compound, symmetry, case, theory, remark, result
magnesium lead sulfide (MgPbS2), Pmmn, "(010) slab, t_film = 17.1 Å", PET-OMAD-S (machine-learned potential), -, surface energy 0.18 J/m2
L12 FeNi3, -, -, r2SCAN, doubtful: the cell and its end members may not have kept one structure, energy of mixing from Ni and Fe in the Fm-3m structure -314.9 meV/atom
In5SiGa2Te2Se6, Cm, pair in the middle configuration, r2SCAN+D3(BJ), -, shortest distance between the two Si atoms 4.141 Å
ordered Sc0.5Al0.5N(11-20) slab, R3m, t_film = 9.7 Å, vdW-DF-cx, -, electron affinity 1.93 eV
In3P2As(11-20) slab, P3m1, t_film = 4.3 Å, PET-OMAD-S (machine-learned potential), -, surface energy 0.54 J/m2
hafnium zirconium titanium nitride (Hf2ZrTi3N6), P2/m, "S-for-N substitution (next to 1 Hf, 4 Ti and 1 Zr), doped with 8.33% sulfur", PBE, -, lattice constant a 5.514 Å; lattice constant b 3.162 Å; lattice constant c 7.788 Å; mean distance from the doped site to its 6 nearest neighbours 2.456 Å; change in volume per atom 4.270 %
Co2PtNi2, R3m, "(11-20) surface, 6.4 Å film", PBE, -, density of states within about 0.2 eV of the Fermi level 1.373 states/eV per atom; spin polarisation near the Fermi level -70.61 %; largest spin moment on one atom 1.961 μB
calcium magnesium fluoride (CaMgF4), Cmmm, "(010) slab, t_film = 3.6 Å", PBE, -, electron affinity 3.05 eV
pyrite-type AuSb2(001) slab, -, t_film = 6.7 Å, r2SCAN+rVV10, -, work function 4.69 eV
In3Al3S2Se4, Cm, -, SevenNet-l3i5+D3(BJ) (machine-learned potential), -, bulk modulus 24 GPa
B6P5N, P31m, -, PET-MAD-S 1.6 (machine-learned potential), -, elastic Debye temperature 1125 K
SnSi2, I-4m2, "(100) surface, 6.2 Å film, hydrogen-capped", HSE06@PBE, -, theoretical smallest direct gap 1.627 eV
SnCSi4, Cm, -, PET-OMat-S (machine-learned potential), -, volume 19.8 Å³/atom
SnSi5N8, Pm, "O substituting for N (site 6 of 8), 1 in 16", r2SCAN, -, net spin moment of the cell 1 μB; largest spin moment on one atom 0.195 μB
GeO2, Cmmm, "B-for-Ge substitution (site 2 of 2), 25% B doping, +0.75% biaxial strain in the (110) plane", PBE, doubtful, change in volume per atom 2.521 %
ordered In0.2Ga0.4Al0.4P(100) slab, Imm2, t_film = 7.8 Å, PET-OMAD-S (machine-learned potential), -, surface energy 0.88 J/m2
yttrium ruthenium silicide (YRu2Si2), I4/mmm, "(100) slab, t_film = 4.1 Å", r2SCAN, -, surface energy 2.36 J/m2
scheelite-type AgTcO4, -, -, MACE-MPA-0 (machine-learned potential), -, formation energy -1.23 eV/atom
Zn2PI, P3m1, "(11-20) surface, 6.0 Å film", PBE0@PBE, -, electron affinity 2.89 eV
Co2RhAl3, P-3m1, -, SevenNet-0 (machine-learned potential), -, energy of mixing from CoAl and RhAl in the Pm-3m structure 20.61 meV/atom
Au3NbSe2S2, Cmm2, -, PBE, -, mean distance from S to its 4 nearest neighbours 2.474 Å
Ga3AsP2(100) slab, Cmc2_1, t_film = 17.5 Å, LDA, -, ionization energy 5.30 eV
AgO, P21/c, "(001) surface, 8.1 Å film", r2SCAN, -, work function 6.07 eV
ordered Sn0.5Si0.5O2, Pmmm, -, SevenNet-0 (machine-learned potential), -, volume 10.4 Å³/atom